Simulation summary

With r²SCAN+rVV10, we obtain for MnO (space group I-4m2, tetragonal) a ΔEf of -1.94 eV per atom. Experimentally, MnO (manganosite, Fm-3m) has a formation enthalpy of -92 kcal/mol (298 K).